Calculations on La2AlWN5 (lanthanum aluminum tungsten nitride) (I4mm) with r²SCAN yield a magnetization M of 0.0 Bohr magnetons per atom.
Calculations on GeSbSe4 (Cm) with r2SCAN+rVV10 yield a density of 4.98 g cm⁻³, a formation energy with respect to competing phases of 26 meV atom⁻¹ and a cohesive energy per atom of 3.19 eV atom⁻¹.
With r²SCAN, we obtain for MgMn4Ge3 (magnesium manganese germanide) (P4/nmm) a largest site-resolved magnetic moment of 4.23 Bohr magnetons, a spontaneous magnetization of 0.00 T, a magnitude of the spin polarisation P at the Fermi energy of 0.00 % and an energy of the lowest non-ferromagnetic order relative to the ferromagnetic state of -56 meV per magnetic atom.
With r²SCAN, we obtain for intermetallic Ta3Ni9Al4 (Pm-3m) an average volume per atom of 13 Å3/atom.
Calculations on Nd2Tb4O8(O2) (C2/m) with r²SCAN yield a formation energy with respect to competing phases of 48 meV atom⁻¹.
Calculations on Be3S2Se4Zn3 (I-42d) with HSE yield a theoretical band-gap energy of 3.7 eV.
With r2SCAN+rVV10, we obtain for PtInS4 (platinum indium sulfide) (P3) a theoretical smallest valence-to-conduction band separation at the same k-point of 0.84 eV.
In experiments on CuV2S4 (spinel, Fd-3m), the density is 4.12 g/cm³ (X-ray density). Calculations on CuV2S4 (copper vanadium sulfide) (F-43m) with GGA-PBEsol yield a density of 4.37 g cm⁻³ and a N(EF) of 0.44 per eV per atom.
Calculations on Ga2NbO5 (Pca21) with r²SCAN yield an average volume per atom of 12 Å3/atom.
Calculations on Gd2Ni2O5 (gadolinium nickel oxide) (R32) with r2SCAN+U yield a density of 7.21 g cm⁻³ and a formation energy with respect to competing phases of 100 meV atom⁻¹.
With r²SCAN, we obtain for YScZrO5 (yttrium scandium zirconium oxide) (P-1) an average volume per atom of 13 Å3/atom.
Calculations on BaTi2Se5 (barium titanium selenide) (P-3m1) with r²SCAN yield a formation enthalpy of -1.5 eV atom⁻¹.
With r2SCAN+U, we obtain for Mn3WO6 (manganese tungsten oxide) (R3) a formation enthalpy of -2.1 eV atom⁻¹.
Calculations on thiospinel Cr4CuFeS8 with G0W0 from HSE06 yield a G0W0/HSE06 lowest spin-allowed direct bandgap of 1.38 eV, an exchange splitting of the conduction band minimum from G0W0 on top of HSE06 of 0.81 eV, a G₀W₀(HSE06) fundamental gap of 1.06 eV and a VBM spin splitting (G0W0, HSE06 starting point) of 0.22 eV.
Calculations on LaSbSiZn (Pmmn) with r2SCAN+rVV10 yield a density of 6.21 g cm⁻³, a formation energy with respect to competing phases of 80 meV atom⁻¹, a cohesive energy per atom of 4.07 eV atom⁻¹ and a N(EF) of 0.20 per eV per atom.
Calculations on Cu8In6RhSnO16 (R-3m) with r²SCAN yield a formation energy with respect to competing phases of 66 meV atom⁻¹ and a N(EF) of 0.04 per eV per atom.